Calculated properties

We ran r²SCAN-D4/SMD//B3LYP-D4 on the H₂O₂-induced oxidation in water of the Zn–Se linkage in a Zn(OH)(H₂O)₂–SeH cluster representing ZnSe (1 M etchant, +3 explicit H2O, multi-step oxidation) (remark: this method missed its lab check; the metal has fewer neighbors than in many solids, so may react far more easily than its film; the metal may hold too few waters; ωB97M-V's barriers on metals are below measured ones) and found that its ΔG‡ at 25 °C (maximum rise in G from the reactants or any prior minimum) is 63.4 kJ/mol and its log10 of the pseudo-first-order Eyring rate constant per bond in s⁻¹ at 25 °C and 1 mol/L etchant is 1.7.

We ran r²SCAN-D4/SMD//B3LYP-D4 on the aqueous cleavage of the Si-N bond of Si(OPO(OH)2)(OH)2-NHSiH3 (a cluster model of nitride in phosphoric acid) by H2F3⁻ (3 additional explicit H₂O, etchant at 1 mol L⁻¹, associative reaction path) (remark: this method missed its lab check; ωB97M-V's Si-N barriers are far below those from measured etch rates) and found that its ΔG‡ at 25 °C (maximum rise in G from the reactants or any prior minimum) is 22.6 kJ/mol and its log10 of the pseudo-first-order Eyring rate constant per bond in s⁻¹ at 25 °C and 1 mol/L etchant is 8.8.

When the aqueous cleavage of the Zr-N bond of ZrF3-NH2 (a cluster model of the oxidised surface of a nitride of Zr) by HF2⁻ (3 further explicit waters, etchant at 1 mol/L, a path on which the metal first binds the new group) is calculated with PBE0-D3(BJ)/SMD//B3LYP-D4 (remark: this method missed its lab check; the metal has fewer neighbors than in many solids, so may react far more easily than its film; the metal may hold too few waters; ωB97M-V's barriers on metals are below measured ones), the ΔG‡ at 25 °C (maximum rise in G from the reactants or any prior minimum) is 46.9 kJ/mol and the log10 of the pseudo-first-order Eyring rate constant per bond in s⁻¹ at 25 °C and 1 mol/L etchant is 4.6.

When the aqueous cleavage of the Si-C bond of Si(OH)2F-CH3 (a cluster model of a low-k organosilicate) by NH2O⁻ (3 further explicit waters, etchant at 1 mol/L, associative path) is calculated with ωB97M-V/C-PCM//B3LYP-D4 (remark: this method missed its lab check; B3LYP-D4 and ωB97M-V disagree, so the saddle may be misplaced), the ΔG‡ at 25 °C (maximum rise in G from the reactants or any prior minimum) is 151.6 kJ/mol and the log10 of the pseudo-first-order Eyring rate constant per bond in s⁻¹ at 25 °C and 1 mol/L etchant is -13.8.

We ran LC-ωPBE-D3(BJ)/SMD//B3LYP-D4 on F⁻-induced Si–H bond scission in the SiGe model cluster SiH(GeH₃)(OH)–H in water (3 added explicit waters, c(etchant) = 1 mol/L, associative path instead of the lowest path located) (remark: this method missed its lab check; rough, as a constrained structure stands in for a saddle) and found that its ΔG‡ at 25 °C (maximum rise in G from the reactants or any prior minimum) is 96.4 kJ/mol.

We ran ωB97M-V/SMD//B3LYP-D4 on Mo–O bond cleavage in MoO₂(OH)-OMoO₂OH (a cluster model of MoO₃) by H₃PO₄ in aqueous solution (1 further explicit water, etchant at 1 mol/L, an alternative to the lowest path found, a path on which the metal first binds the new group) (remark: this method missed its lab check; the metal has fewer neighbors than in many solids, so may react far more easily than its film; the metal may hold too few waters; ωB97M-V's barriers on metals are below measured ones; forms with a further bridge, which can be much lower, were left out) and found that its ΔG‡ at 25 °C (maximum rise in G from the reactants or any prior minimum) is 48.7 kJ/mol.

We ran r²SCAN-D4/SMD//B3LYP-D4 on the aqueous cleavage of the Si-O bond of Si(OH)3-OSi(NH2)3 (a cluster model of silicon oxynitride) by HF with H3O⁺ (3 further explicit waters, etchant at 1 mol/L, its parts already together, an alternative to the lowest path found, associative path) (remark: this method missed its lab check) and found that its ΔG‡ at 25 °C (maximum rise in G from the reactants or any prior minimum) is 34.8 kJ/mol.

When the aqueous cleavage of the Si-B bond of Si(OH)3-BH3⁻ (a cluster model of boron-doped silicon) by F⁻ (3 further explicit waters, etchant at 1 mol/L, a second alternative to the lowest path found, dissociative path) is calculated with ωB97M-V/SMD//B3LYP-D4 (remark: this method missed its lab check; continuum solvation is poor at so high a charge), the ΔG‡ at 25 °C (maximum rise in G from the reactants or any prior minimum) is 155.5 kJ/mol.

When Sc–O bond cleavage in ScF₂(H₂O)-OSc(OH)₂(H₂O) (a cluster model of Sc₂O₃) by H₃PO₄ in aqueous solution (pathway with the entering group first bound to the metal, at 1 M etchant with 3 more explicit waters) is calculated with LC-ωPBE-D3(BJ)/SMD//B3LYP-D4 (remark: this method missed its lab check; the metal has fewer neighbors than in many solids, so may react far more easily than its film; the metal may hold too few waters; ωB97M-V's barriers on metals are below measured ones; forms with a further bridge, which can be much lower, were left out), the ΔG‡ at 25 °C (maximum rise in G from the reactants or any prior minimum) is 42.8 kJ/mol and the log10 of the pseudo-first-order Eyring rate constant per bond in s⁻¹ at 25 °C and 1 mol/L etchant is 5.3.

We ran ωB97M-V/SMD//B3LYP-D4 on the Si-Si bond-breaking attack of OH⁻(aq) on the SiH(SiH₃)F-SiH₃ cluster model of silicon (3 added explicit waters, c(etchant) = 1 mol/L, associative path instead of the lowest path located) (remark: this method missed its lab check) and found that its ΔG‡ at 25 °C (maximum rise in G from the reactants or any prior minimum) is 30.0 kJ/mol.

We ran LC-ωPBE-D3(BJ)/SMD//B3LYP-D4 on the aqueous cleavage of the Si-N bond of Si(OH)3-NHSiH3 (a cluster model of silicon nitride) by OH⁻ (no further explicit waters, etchant at 1 mol/L, associative path) (remark: this method missed its lab check; with so few waters the barrier may be far off; ωB97M-V's Si-N barriers are far below those from measured etch rates) and found that its ΔG‡ at 25 °C (maximum rise in G from the reactants or any prior minimum) is 78.4 kJ/mol and its log10 of the pseudo-first-order Eyring rate constant per bond in s⁻¹ at 25 °C and 1 mol/L etchant is -0.9.

When the reaction Sn(OH)₃-OSn(OH)₃ + CH3COOH (aq, Sn-O cleavage, SnO₂ cluster model) (3 additional explicit water molecules, 1 M etchant, alternative to the lowest pathway found, incoming group binds to the metal first) is calculated with ωB97M-V/C-PCM//B3LYP-D4 (remark: this method missed its lab check; the metal has fewer neighbors than in many solids, so may react far more easily than its film; the metal may hold too few waters; ωB97M-V's barriers on metals are below measured ones; forms with a further bridge, which can be much lower, were left out), the ΔG‡ at 25 °C (maximum rise in G from the reactants or any prior minimum) is 68.5 kJ/mol.

When the aqueous cleavage of the Ge-O bond of Ge(GeH3)(OH)2-OGeH3 (a cluster model of germanium's native oxide) by acid hydrolysis with H3O⁺ (3 additional explicit H₂O, etchant at 1 mol L⁻¹, associative reaction path) is calculated with LC-ωPBE-D3(BJ)/SMD//B3LYP-D4 (remark: this method missed its lab check; probably too high, as the hydronium must stay beside the bond), the ΔG‡ at 25 °C (maximum rise in G from the reactants or any prior minimum) is 46.8 kJ/mol and the log10 of the pseudo-first-order Eyring rate constant per bond in s⁻¹ at 25 °C and 1 mol/L etchant is 4.6.

We ran r²SCAN-D4/SMD//B3LYP-D4 on the aqueous cleavage of the Si-Si bond of SiH-Si at a corner of a ten-atom silicon cage capped with H, as on a (111) face (a cluster model of silicon), by HF₂⁻ with NH₄⁺ (3 extra explicit H2O, preassociated etchant at 1 mol/L, alternative to the lowest path found, direct route, no adduct) (remark: this method missed its lab check) and found that its ΔG‡ at 25 °C (maximum rise in G from the reactants or any prior minimum) is 127.6 kJ/mol.

We ran ωB97M-V/SMD//B3LYP-D4 on the aqueous cleavage of the Al-P bond of Al(OH)2(H2O)-PH2 (a cluster model of AlP) by HF (3 further explicit waters, etchant at 1 mol/L, an alternative to the lowest path found, direct path with no adduct) (remark: this method missed its lab check; the metal has fewer neighbors than in many solids, so may react far more easily than its film; the metal may hold too few waters; ωB97M-V's barriers on metals are below measured ones) and found that its ΔG‡ at 25 °C (maximum rise in G from the reactants or any prior minimum) is 45.1 kJ/mol.

We ran ωB97M-V/SMD//B3LYP-D4 on the aqueous cleavage of the Si-Si bond of SiH(SiH3)2-SiH3 (a cluster model of silicon) by HF (2 further explicit waters, etchant at 1 mol/L, direct path with no adduct) (remark: this method missed its lab check) and found that its ΔG‡ at 25 °C (maximum rise in G from the reactants or any prior minimum) is 134.6 kJ/mol, its log10 of the pseudo-first-order Eyring rate constant per bond in s⁻¹ at 25 °C and 1 mol/L etchant is -10.8 and its log_10 of the per-bond second-order Eyring rate constant (M⁻¹ s⁻¹) at 25 °C in the dilute limit is -10.8.

When Ga–N bond cleavage in GaCl₂(H₂O)-NH₂ (a cluster model of GaN) by HCl in aqueous solution (1 M pre-complexed etchant, +3 explicit H2O, new metal-ligand bond forms first) is calculated with ωB97M-V/SMD//B3LYP-D4 (remark: this method missed its lab check; the metal has fewer neighbors than in many solids, so may react far more easily than its film; the metal may hold too few waters; ωB97M-V's barriers on metals are below measured ones), the ΔG‡ at 25 °C (maximum rise in G from the reactants or any prior minimum) is 41.8 kJ/mol and the log₁₀(k_TST/s⁻¹) per bond (25 °C, [preassociated etchant] = 1 M) is 5.5.

We ran ωB97M-V/C-PCM//B3LYP-D4 on the hydrolytic Si-O bond cleavage in Si(SiH₃)₃-OH, representing silicon, by water in water (associative route in pure H₂O, 3 explicit waters in addition to the reactants) (remark: this method missed its lab check) and found that its ΔG‡ at 25 °C (maximum rise in G from the reactants or any prior minimum) is 107.9 kJ/mol and its log10 k (Eyring, per bond, k in s⁻¹, 25 °C, pure water) is -6.1.

We ran PBE0-D3(BJ)/SMD//B3LYP-D4 on the aqueous oxidation of the Si-As bond of SiH2(OH)-AsH2 (a cluster model of arsenic-doped silicon) by H2O2 with HCl (3 further explicit waters, etchant at 1 mol/L, its parts already together, multistep oxidation) (remark: this method missed its lab check) and found that its ΔG‡ at 25 °C (maximum rise in G from the reactants or any prior minimum) is 76.8 kJ/mol and its log₁₀(k_TST/s⁻¹) per bond (25 °C, [preassociated etchant] = 1 M) is -0.7.

When HF-induced Si–O bond scission in Si(CH₃)F₂–OSiH₃ (low-k OSG cluster model) in water (3 additional explicit H₂O, etchant at 1 mol L⁻¹, associative reaction path) is calculated with ωB97M-V/C-PCM//B3LYP-D4 (remark: this method missed its lab check), the ΔG‡ at 25 °C (maximum rise in G from the reactants or any prior minimum) is 62.0 kJ/mol and the log10 of the pseudo-first-order Eyring rate constant per bond in s⁻¹ at 25 °C and 1 mol/L etchant is 1.9.

When the aqueous cleavage of the Si-C bond of SiF3-C6H5 (a cluster model of a low-k film, as made or after a plasma) by HF2⁻ (3 further explicit waters, etchant at 1 mol/L, associative path) is calculated with PBE0-D3(BJ)/SMD//B3LYP-D4 (remark: this method missed its lab check), the ΔG‡ at 25 °C (maximum rise in G from the reactants or any prior minimum) is 88.1 kJ/mol and the log10 of the pseudo-first-order Eyring rate constant per bond in s⁻¹ at 25 °C and 1 mol/L etchant is -2.6.

We ran ωB97M-V/C-PCM//B3LYP-D4 on the aqueous cleavage of the Si-H bond of Si-H at a corner of a ten-atom cage cut from silicon and capped with H, as on a (111) face (a cluster model of silicon) by OH⁻ with N(CH3)4⁺ (3 more waters included explicitly, 1 mol dm⁻³ etchant with its components already associated, proceeds associatively) (remark: this method missed its lab check) and found that its ΔG‡ at 25 °C (maximum rise in G from the reactants or any prior minimum) is 72.7 kJ/mol and its log₁₀(k_TST/s⁻¹) per bond (25 °C, [preassociated etchant] = 1 M) is 0.1.

We ran r²SCAN-D4/SMD//B3LYP-D4 on the H₂O₂-induced oxidation in water of the Si–Ge linkage in a Si(OH)₃–Ge(GeH₃)₃ cluster representing SiGe (extra explicit H2O: 3, etchant: 1 mol/L, path: alternative to lowest found, mechanism: multistep oxidation) (remark: this method missed its lab check; ωB97M-V's barriers for Ge and SiGe are far above those from measured etch rates) and found that its ΔG‡ at 25 °C (maximum rise in G from the reactants or any prior minimum) is 56.2 kJ/mol.

When the aqueous cleavage of the Si-O bond of Si-OH at a corner of the cube Si8O12, whose other corners bear H (a cluster model of SiO2) by water (in pure water, 3 extra waters treated explicitly, associative pathway other than the most favorable one found) is calculated with ωB97M-V/C-PCM//B3LYP-D4 (remark: this method missed its lab check), the ΔG‡ at 25 °C (maximum rise in G from the reactants or any prior minimum) is 110.5 kJ/mol.

We ran ωB97M-V/SMD//B3LYP-D4 on Si–O bond cleavage in Si(OH)F₂-OSiH₃ (a cluster model of SiO₂) by H₃PO₄ in aqueous solution (4 additional explicit H₂O, etchant at 1 mol L⁻¹, associative reaction path) (remark: this method missed its lab check) and found that its ΔG‡ at 25 °C (maximum rise in G from the reactants or any prior minimum) is 48.0 kJ/mol, its log10 of the pseudo-first-order Eyring rate constant per bond in s⁻¹ at 25 °C and 1 mol/L etchant is 4.4 and its log_10 of the per-bond second-order Eyring rate constant (M⁻¹ s⁻¹) at 25 °C in the dilute limit is 4.4.

When the aqueous cleavage of the Si-O bond of Si(OH)3-OSO2OH (a cluster model of SiO2 in sulfuric acid) by HO2⁻ (keeping its O-O bond) (3 further explicit waters, etchant at 1 mol/L, associative path) is calculated with r²SCAN-D4/SMD//B3LYP-D4 (remark: this method missed its lab check), the ΔG‡ at 25 °C (maximum rise in G from the reactants or any prior minimum) is 43.5 kJ/mol and the log10 of the pseudo-first-order Eyring rate constant per bond in s⁻¹ at 25 °C and 1 mol/L etchant is 5.2.

We ran ωB97M-V/C-PCM//B3LYP-D4 on the aqueous cleavage of the Si-O bond of Si(OH)-O at a corner of the cube Si8O12, whose other corners bear H (a cluster model of SiO2) by water (helped by H3PO4) (1 M etchant plus 3 more explicit water molecules, associative channel, second alternative to the lowest channel identified) (remark: this method missed its lab check) and found that its ΔG‡ at 25 °C (maximum rise in G from the reactants or any prior minimum) is 108.2 kJ/mol.

When the aqueous cleavage of the Ge-Ge bond of GeH(GeH₃)₂-GeH₃ (a cluster model of germanium) by acid hydrolysis with H₃O⁺ (1 M etchant, +3 explicit H2O, dissociative route) is calculated with LC-ωPBE-D3(BJ)/SMD//B3LYP-D4 (remark: this method missed its lab check; ωB97M-V's barriers for Ge and SiGe are far above those from measured etch rates), the ΔG‡ at 25 °C (maximum rise in G from the reactants or any prior minimum) is 197.1 kJ/mol and the log10 of the pseudo-first-order Eyring rate constant per bond in s⁻¹ at 25 °C and 1 mol/L etchant is -21.7.

When aqueous B-O bond cleavage of [BF₃-OSiH₃]⁻ (borosilicate glass cluster model) by water (microsolvated by 3 additional waters, in pure water, direct adduct-free channel) is calculated with DLPNO-CCSD(T)/CBS//B3LYP-D4 plus ωB97M-V/SMD solvation (remark: this method missed its lab check), the ΔG‡ at 25 °C (maximum rise in G from the reactants or any prior minimum) is 159.4 kJ/mol and the log10 k (Eyring, per bond, k in s⁻¹, 25 °C, pure water) is -15.1.

We ran ωB97M-V/SMD//B3LYP-D4 on the reaction of F⁻ with Si(OH)₃-Si(OH)₃ in water breaking the Si-Si bond (cluster model of Si) (3 additional explicit H₂O, etchant at 1 mol L⁻¹, associative reaction path) (remark: this method missed its lab check) and found that its ΔG‡ at 25 °C (maximum rise in G from the reactants or any prior minimum) is 61.9 kJ/mol, its log10 of the pseudo-first-order Eyring rate constant per bond in s⁻¹ at 25 °C and 1 mol/L etchant is 1.9 and its log_10 of the per-bond second-order Eyring rate constant (M⁻¹ s⁻¹) at 25 °C in the dilute limit is 1.9.

We ran LC-ωPBE-D3(BJ)/SMD//B3LYP-D4 on Ti–O bond cleavage in TiF₃-OTi(OH)₃ (a cluster model of TiO₂) by HF together with H₃O⁺ in aqueous solution (1 M pre-complexed etchant, +3 explicit H2O, new metal-ligand bond forms first) (remark: this method missed its lab check; the metal has fewer neighbors than in many solids, so may react far more easily than its film; the metal may hold too few waters; ωB97M-V's barriers on metals are below measured ones; forms with a further bridge, which can be much lower, were left out) and found that its ΔG‡ at 25 °C (maximum rise in G from the reactants or any prior minimum) is 42.8 kJ/mol and its log₁₀(k_TST/s⁻¹) per bond (25 °C, [preassociated etchant] = 1 M) is 5.3.

We ran LC-ωPBE-D3(BJ)/SMD//B3LYP-D4 on the aqueous-phase attack of the HF₂⁻ ion that cleaves the Si–N bond of Si(OH)₃-NHSiH₃ (a cluster representing silicon nitride) (no further explicit waters, etchant at 1 mol/L, associative path) (remark: this method missed its lab check; with so few waters the barrier may be far off; ωB97M-V's Si-N barriers are far below those from measured etch rates) and found that its ΔG‡ at 25 °C (maximum rise in G from the reactants or any prior minimum) is 42.2 kJ/mol and its log10 of the pseudo-first-order Eyring rate constant per bond in s⁻¹ at 25 °C and 1 mol/L etchant is 5.4.